Compound; Symmetry; Functional; Remark; Calculated band gap [eV]
OsNd₂NaO₆; P2₁/c, #14; HSE06; 4f levels left out; 2.65